Within PBEsol, HfPd5Al (space group P4/mmm) is found to have a formation enthalpy of -0.8 eV/atom.